Calculated properties

formula	space group	method	volume [Å³/atom]
Ni4CdNa3O8	C2/m, monoclinic	r2SCAN	10.1